DFT results

Formula & Space group & System & Theory & Remark & Result \\
\hline
amorphous oxide with a metal composition of In:Ga:Zn = 3:1:1 & - & Ga atom (neighbours O at 1.82, 1.83 and 1.84 Å; H at 1.59 Å; nearest metal In at 2.84 Å; 1.59 Å from the defect) at an O vacancy holding one H (charge +1; as H on metal; the missing O was bonded to 2 In, 1 Ga and 1 Zn; nearest metals Ga at 1.8 Å, Zn at 2.3 Å, In at 2.6 Å, In at 2.9 Å and In at 3.1 Å) & HSE06 ΔSCF on r2SCAN geometries & not checked against measurements; a learned potential made the glass; without the cell's charged background, about 0.2 eV higher per unit of positive charge & core-level Ga 2p binding-energy shift (relative to its element's mean in the defect-free film) -0.18 eV \\
4H-SiC & P6_3mc & gallium–hydrogen defect pair (Ga_Si–H_i), 4H polytype, charge 0, on the Si site with 4 C at 1.89 to 1.90 Å, atom: Ga with 1 H at 1.70 Å and 4 C at 1.92 to 2.45 Å, part of the defect & PBEsol ΔSCF on r2SCAN geometries & such values missed their lab check, which had only other elements & core-level Ga 2p binding-energy shift (relative to Ga on Si's site at charge -1) 1.25 eV \\
amorphous oxide with a metal composition of In:Ga:Zn = 2:1:3 & - & Ga atom (neighbours O at 1.87, 1.93, 1.95, 1.96 and 1.98 Å; nearest metal Zn at 2.87 Å), pristine structure from quench run 3 & r2SCAN ΔSCF & not checked against measurements; a learned potential made the glass & core-level Ga 2p binding-energy shift (relative to its element's mean in the defect-free film) -0.22 eV \\
GaN with SiO2 films on its polar faces & - & Ga atom (bonded to 2 N at 1.95 to 1.99 Å and 1 O at 2.22 Å; bonded to the added O; 0.6 Å into the GaN from the interface at the Ga face (0001) of GaN) at an N vacancy with added O (charge 0; spin moment 1 μB; 1.4 Å into the GaN from the interface at the Ga face (0001) of GaN) in a stack & HSE06 ΔSCF & atoms' shifts narrowly missed their lab check; one small model of the interface; the mean of any spin-split line & core-level Ga 2p binding-energy shift (relative to the same atom without the defect) -0.36 eV \\
amorphous oxide with a metal composition of In:Ga:Zn = 1:4:1 & - & Ga atom (with a share of the trapped electrons; neighbours O at 1.83, 1.98 and 2.03 Å; nearest metal In at 2.71 Å; 1.55 Å from the defect) at an O vacancy (charge 0; the missing O was bonded to 1 In and 2 Ga; nearest metals In at 1.2 Å, Ga at 1.6 Å, Ga at 3.2 Å, Ga at 3.3 Å and Ga at 3.4 Å) & LAK ΔSCF on r2SCAN geometries & not checked against measurements; a learned potential made the glass; includes a lasting rearrangement of the glass & core-level Ga 2p binding-energy shift (relative to its element's mean in the defect-free film) -0.51 eV \\
HfO2/GaN(0001) interface & - & Ga atom (bonded to 4 N at 1.90 to 1.98 Å; 1.9 Å from the defect's centre; 1.6 Å into the GaN from the interface at the N face (000-1) of GaN) at an N dangling bond (backed by three Ga) (charge -1; 0.9 Å into the GaN from the interface at the N face (000-1) of GaN) in a stack & r2SCAN ΔSCF on HSE06 geometries & atoms' shifts narrowly missed their lab check; one small model of the interface & core-level Ga 2p binding-energy shift (relative to the mean line inside the GaN without the defect) -0.66 eV \\
amorphous In-Ga-Zn oxide (In:Ga:Zn = 1:3:2) & - & Ga atom (neighbours O at 1.78, 1.83, 1.84 and 1.96 Å; nearest metal Ga at 2.79 Å; 3.25 Å from the defect) at an O vacancy (charge +2; the missing O was bonded to 3 Ga; nearest metals Ga at 1.9 Å, Ga at 2.1 Å, Ga at 2.4 Å, Ga at 3.3 Å and Ga at 3.3 Å) & r2SCAN ΔSCF & not checked against measurements; a learned potential made the glass; includes a lasting rearrangement of the glass; without the cell's charged background, about 0.2 eV higher per unit of positive charge & core-level Ga 2p binding-energy shift (relative to its element's mean in the defect-free film) 0.60 eV \\
rutile GeO2 & - & fluorine–gallium defect pair (F_O–Ga_Ge), charge 0, atom: Ga with 5 O at 1.87 to 1.94 Å and 1 F at 2.07 Å, part of the defect & HSE06 ΔSCF on r2SCAN geometries & such values missed their lab check, which had only other elements & core-level Ga 2p binding-energy shift (relative to Ga on Ge's site at charge -1) 0.76 eV \\
a-GaZnO (Ga:Zn = 1:1) & - & Ga atom (with a share of the trapped electrons; neighbours O at 1.87, 1.89 and 1.90 Å; nearest metal Ga at 2.54 Å; 1.51 Å from the defect) at an O vacancy (charge 0; the missing O was bonded to 3 Ga; nearest metals Ga at 1.5 Å, Ga at 1.9 Å, Ga at 2.1 Å, Zn at 3.2 Å and Zn at 3.6 Å) & LAK ΔSCF on r2SCAN geometries & not checked against measurements; a learned potential made the glass; includes a lasting rearrangement of the glass & core-level Ga 2p binding-energy shift (relative to its element's mean in the defect-free film) -0.60 eV \\
Ga2O3 (amorphous) & - & Ga atom (with a share of the trapped electrons; neighbours O at 1.89, 1.90 and 1.91 Å; nearest metal Ga at 2.43 Å; 1.56 Å from the defect) at an O vacancy (charge 0; the missing O was bonded to 3 Ga; nearest metals Ga at 1.4 Å, Ga at 1.6 Å, Ga at 2.3 Å, Ga at 3.1 Å and Ga at 3.6 Å) & HSE06 ΔSCF on r2SCAN geometries & not checked against measurements; a learned potential made the glass & core-level Ga 2p binding-energy shift (relative to its element's mean in the defect-free film) -0.39 eV \\
a-HfO2/a-InGaZnO4 stack & - & Ga atom (bonded to 3 O at 1.83 to 1.94 Å and 1 In at 2.64 Å; 2.3 Å from the defect's centre; 6.8 Å into the amorphous InGaZnO4 from the other interface) at an O vacancy with added 2 H (charge +2; 5.1 Å into the amorphous InGaZnO4 from the interface) in a stack & r2SCAN ΔSCF on HSE06 geometries & atoms' shifts narrowly missed their lab check; one small model of the interface; includes a wider rearrangement of the stack; the passivant doesn't stay bonded at the defect & core-level Ga 2p binding-energy shift (relative to the mean line inside the amorphous InGaZnO4 without the defect) 0.17 eV \\
a-InGaO (In:Ga = 1:5) & - & Ga atom (neighbours O at 1.83, 1.83 and 1.88 Å; H at 1.52 Å; nearest metal Ga at 2.78 Å; 1.52 Å from the defect) at interstitial H (charge -1; as H on metal; nearest metals Ga at 1.5 Å, In at 2.3 Å, Ga at 2.3 Å, Ga at 3.5 Å and Ga at 3.5 Å) & r2SCAN ΔSCF & not checked against measurements; a learned potential made the glass; usually not the lowest form at this charge; includes a lasting rearrangement of the glass; without the cell's charged background, about 0.2 eV higher per unit of positive charge & core-level Ga 2p binding-energy shift (relative to its element's mean in the defect-free film) 0.07 eV \\